Calculated properties

## V4Ta5 in I4/mmm
GAM results
density of states within about 0.2 eV of the Fermi energy: 1.567 states/eV per atom

## YNiSb in F-43m, -1.6% biaxial strain in the (001) plane
r²SCAN results
theoretical band-gap energy: 0.34 eV

## rhombohedral KPrS2 (potassium praseodymium sulfide) in R-3m, rhombohedral, -1.6% biaxial strain in the (0001) plane
r²SCAN results
theoretical band-gap energy: 0.00 eV

## monoclinic intermetallic TaHfW4 in C2/m, monoclinic, on the lattice of TaNbW4
r²SCAN results
theoretical band-gap energy: 0.00 eV

## orthorhombic SrBi2S4 (strontium bismuth sulfide) in Cmcm, orthorhombic
r2SCAN+D3(BJ) results
average electron effective mass: 0.25 mₑ

## zinc-blende aluminum nitride, at 12 GPa
vdW-DF-cx results
direction-averaged hole mass mh (harmonic mean): 1.056 mₑ

## tetragonal intermetallic VPd in P4/mmm, tetragonal, on the lattice of VAu
GGA-PBEsol results
density of states within about 0.4 eV of the Fermi energy: 1.131 states/eV per atom

## V3GeN in Cmcm, +2.4% biaxial strain in the (001) plane
r²SCAN results
density of states within about 0.2 eV of the Fermi energy: 0.716 states/eV per atom
total energy per atom referenced to zero strain: 10.62 meV atom⁻¹
average of the two in-plane principal stresses (tension taken as positive): 6.051 GPa

## cubic SrWF6 (strontium tungsten fluoride) in Fm-3m, cubic
GGA-PBEsol results
B0: 53 GPa

## Zr4IrRh3As4 in P-43m
rSCAN results
remark: doubtful: it includes the strain energy of another functional's geometry
formation energy from the elements: -1.13 eV per atom

## cubic Ba4As2S in Fd-3m, cubic
WC results
theoretical band-gap energy: 0.84 eV

## monoclinic Cd3AsCl2Br in Pm, monoclinic
MACE-MPA-0 (machine-learned potential) results
isotropic shear modulus μ (Hill approximation): 6.37 GPa
E_VRH: 16.99 GPa
VRH Poisson's ratio: 0.334
longitudinal sound speed in the polycrystalline material: 2.598 km s⁻¹
vt (polycrystal): 1.297 km s⁻¹
θD from elastic constants: 132.1 K